Within r2SCAN+SOC, the neutral point defect V<sub>Sr</sub> in AlSr (space group Cmcm) (32-atom simulation cell) is found to have a density of states N(E) averaged over approximately E<sub>F</sub> ± 0.4 eV of 0.669 states/eV per atom. Sn<sub>2</sub>Ge<sub>2</sub>S<sub>6</sub>SeTe (space group Cm) was studied in GGA-PBEsol, where its calculated band gap equals 0.00 eV. The point defect I<sub>Se</sub> in Cd<sub>6</sub>SeTe<sub>5</sub> (space group P1) (on 1 of 4 sublattice sites) was studied in SevenNet-0 (machine-learned potential), where its substitution energy equals 0.04 eV. Within GGA-PBEsol, the point defect In<sub>Mg</sub> (11-fold site) in Ag<sub>4</sub>Mg<sub>6</sub>Ba (space group P-6m2) (on 1 of 18 sublattice sites) is found to have a density of states N(E) averaged over approximately E<sub>F</sub> ± 0.4 eV of 0.523 states/eV per atom. Within GGA-PBEsol, CsRb4F5 (space group C2/m) is found to have an effective mass of electrons of 0.45 mₑ. Within DD-r2SCANH, the neutral point defect O<sub>i</sub> in ZnCdS<sub>2</sub> (space group Pmm2) (24-atom simulation cell) is found to have a calculated max. energy gap near E<sub>F</sub> of 2.755 eV and a calculated HOMO-LUMO gap of 2.755 eV. Within r²SCAN, the (100) surface of B3N2As (space group I-4m2) (8.5 Å film) is found to have a calculated band gap of 0.00 eV. Within r2SCAN+SOC, a neutral Te interstitial in NaZr2AsTe2 (space group R-3m) (24-atom cell, from the pure elements) (remark: doubtful: it includes the strain energy of another functional's geometry) is found to have an E<sub>f</sub> of 2.58 eV. Within r²SCAN, the point defect Li<sub>Cr</sub> (14-fold site) in chromium metal (Cr) (space group Pm-3n) (on 1 of 32 sublattice sites) is found to have a unit cell dimension a of 4.507 angstrom, a mean dopant-site bond length (CN = 14) of 2.617 angstrom and a change in average atomic volume of -0.091 %. The neutral point defect V<sub>Hf</sub> in Hf<sub>2</sub>CSn (space group R-3m) (28-atom simulation cell) was studied in HSE, where its density of states N(E) averaged over approximately E<sub>F</sub> ± 0.4 eV equals 0.269 states/eV per atom. Pd<sub>12</sub>W (space group Im-3) was studied in PET-MAD-S 1.6 (machine-learned potential), where its E<sub>form</sub> equals -0.05 eV atom⁻¹. Within HSE, Co substituting for Pt (10-fold site) in YScPt2 (space group P21/m) (1 in 16) is found to have a substitution energy of 3.19 eV. The (001) surface of SrNiO3 (space group Pnma) (8.0 Å film) was studied in HISS, where its largest on-site spin moment equals 1.053 Bohr magnetons. Within MS-B86bl, AlIn<sub>2</sub>AsSb<sub>2</sub> (space group I-4m2) is found to have a calculated lowest direct bandgap of 0.280 eV. Within PET-OMat-S (machine-learned potential), MnTaTi (space group I4mm) (remark: without LO-TO splitting) is found to have a highest-frequency Γ mode without LO–TO splitting of 287 1/cm. FeSrO<sub>6</sub>I (space group P312) was studied in BEEF-vdW (remark: not the ground state), where its calculated max. energy gap near E<sub>F</sub> equals 0.371 eV and its calculated HOMO-LUMO gap equals 0.371 eV.